Formula, Space group, Case, Functional, Remark, Result
amorphous InGaZnO₄ with a low mass density of 4.75 g cm⁻³, -, "O atom (neighbours In at 2.11 Å (which has 5 O), In at 2.14 Å (5 O), In at 2.26 Å (5 O)), quenched structure 1, no defects, broadening of 1 eV, energy axis shifted so the ZnO peak matches experiment", r²SCAN with a full core hole, not checked against measurements; a learned potential made the glass, O K-edge absorption intensity at the top of peak 1 of 3 (as a cross section) 1.12 Mb; O K-edge XAS intensity at the top of peak 2 of 3 (as a cross section) 0.67 Mb; O K-edge XANES peak cross-section (peak 3 of 3) 0.69 Mb
amorphous SiO2 with 4.1 OH per nm², -, "reaction O-H* + Ru(tmm)(CO)3 → O-Ru(CO)3(tmm·H)* (Ru(tmm)(CO)3 = tricarbonyl(trimethylenemethane)ruthenium) at a full inhibitor layer of (tert-butyl)(dimethylamino)dimethylsilane (bound by SiMe2(tBu)(NMe2) + H* → SiC6H15* + C2H7N; 2.1 per nm²), less one molecule per cell,, 1.45 nm² cell, gas at 10 Pa", transition-state theory on r²SCAN+rVV10, "not checked against measurements; from a constrained structure, not a true saddle; one patch of a glass that a learned potential made; the slab has a lower form; with estimated vibrations", "Arrhenius activation energy of the surface reaction starting from the adsorbed state at 250 °C 1.07 eV; log10 A (s⁻¹), reaction from the adsorbed state, 250 °C 11.9; log10 k_fwd (k_fwd in s⁻¹, adsorbed reactant) at 250 °C 1.6; log10 of the rate constant of the reverse reaction in s⁻¹ at 250 °C 4.3; lg(r_f / s⁻¹) per site, reverse reaction excluded, T = 250 °C -6.5"
an adlayer of CO on Al-terminated Al3Ta(110), -, 1.4 nm² cell, optB88-vdW//rev-vdW-DF2, not checked against measurements; at best metastable in rev-vdW-DF2, "coverage-averaged adsorption energy at 13.6/nm², per adsorbate, negative when stable -0.62 eV"
the reaction CH2C(O)CHC(CH2)O* → CH2C(O)CHC(CH)O* + H* on Rh(111) precovered with 4.0 N per nm², -, 1.01 nm² cell, r²SCAN+rVV10//rev-vdW-DF2, not checked against measurements; the slab's lower magnetic state isn't used, ΔE_r (each adsorbed species calculated separately) 0.98 eV
activated complex through which Ta(CH₃)₃Cl₂ and Si₂H₆ exchange ligands in the gas phase to form TaH(CH₃)₂Cl₂ and CH₃SiH₂SiH₃, -, reaction path with spin multiplicity 1, ωB97X-D3(BJ), -, breaking Ta–C bond length 2.36 Å; MBO(Ta–C) for the breaking bond 0.61; breaking Si–H bond length 1.66 Å; MBO(Si–H) for the breaking bond 0.36; incipient Ta–H bond distance 1.81 Å; Mayer's bond order for the nascent tantalum-hydrogen bond 0.51
GaAl7N8, Cm, "Mo on Ga's site, an ordered alloy", r²SCAN with HSE06 band edges, -, "zero-phonon line (ZPL) for electron capture at q = +2 3.49 eV; lattice relaxation energy for electron capture by the +2 charge state 0.64 eV; ⟨ħω⟩ (e⁻ capture, initial q = +2) 92 meV; lower bound on the HR factor for electron capture at charge +2 6.9; classical NMP barrier (e⁻ capture, initial charge state +2) 3.21 eV; emission linewidth at 300 K for electron capture by the +2 charge state 0.59 eV"
Pb monomer on monolayer MoS₂, -, -, rev-vdW-DF2, the same calculation in r2SCAN+rVV10 missed its lab check on metal adatoms, ΔE_ads from the free atom (negative = exothermic) -1.165 eV
gaseous CdBr2, -, name: cadmium dibromide, ωB97M-V without VV10//ωB97X-D3(BJ), -, permanent dipole moment 0.00 D